DFT results

formula & space group & system & theory & remark & ΔE$_{sub}$ [eV] \\
\hline
tetragonal TiSrO$_{3}$ & - & oxygen-site hydrogen ($\mathrm{H_{O}}$) (6-fold site), 1 in 24 & MS0 & doubtful: it includes the strain energy of another functional's geometry & 4.50 \\
GaNbF$_{6}$ & P312, trigonal & niobium-site tungsten ($\mathrm{W_{Nb}}$), 1 in 6 & PBEsol & doubtful & 3.67 \\
Cr & Im-3m & Sb substituting for Cr, 1 in 32 & MS-B86bl & - & 1.06 \\
MAX-phase GaTi$_{2}$N & - & titanium-site tin ($\mathrm{Sn_{Ti}}$), 1 in 16 & LDA & doubtful: it includes the strain energy of another functional's geometry & 4.74 \\